Simulation summary

Crystal & Symmetry & System & Method & Remark & Result & expt. \\
\hline
rutile HfO2 & P42/mnm & (001) surface, 8.1 Å film & HSE06@PBE & - & calculated minimum direct energy gap 4.805 eV & bulk HfO2 (phase not stated): smallest direct gap = 5.9 eV \\
CoFeB & Fmmm & - & PBEsol & - & net spin moment 0.92 μB/atom & - \\
Ru9Nb2Ta & P4/mmm & Ta_Nb^0, 24-site supercell & PBE & - & electronic DOS in a window of about ±0.4 eV centered on the Fermi energy 1.141 states/eV per atom & - \\
Ti2GeO6 & C222 & - & rSCAN & doubtful: it includes the strain energy of another functional's geometry & enthalpy of mixing ΔH_mix from the P6222 end members TiO2 and GeO2 -17.42 meV/atom & - \\
(0001)-oriented A-type lanthanum oxide surface & - & t_film = 12.1 Å & PBE & - & CBM depth below vacuum 1.36 eV & La2O3 (P-3m1): electron affinity = 1.9 eV \\
Zn2CdTe3 & P3m1 & In_Zn (site 1 of 2), 1 in every 8 substituted & PET-OMat-S (machine-learned potential) & - & ΔE_sub 0.67 eV & - \\
B4PN3 & P-43m & - & PBEsol & - & E_form -0.66 eV/atom & - \\
YSc2N3 & C2/c & C substituting for N (site 2 of 2), 5.56% C & LDA & - & calculated occupied-unoccupied gap 0.000 eV & - \\
magnesium sulfide & - & film with its surfaces parallel to the (001) planes, t ≈ 10 Å, outermost Mg atoms replaced with Sn & PBEsol & - & E_vac − E_VBM 4.28 eV & - \\
CuAl & P4/mmm & V_Cu^0, +1.5% biaxial strain in the (001) plane, 32-atom supercell & PBEsol & - & mean radial shift ⟨Δr⟩ of the defect's first neighbours (negative if inward) -0.046 angstrom; maximum atomic displacement in the host lattice 0.135 angstrom & - \\
(10-10)-oriented cinnabar mercury telluride surface & P3121 & t_film = 10.9 Å & PBE & - & average nearest-neighbor distance ⟨dNN⟩ 2.758 angstrom; separation of the film's two opposite outermost atomic planes 10.43 angstrom; shortest interatomic distance 2.720 angstrom & - \\
(11-20)-oriented SnSi2 surface & P3m1 & 4.1 Å layer with hydrogen surface passivation & PBE & - & calculated band gap Eg 2.08 eV & - \\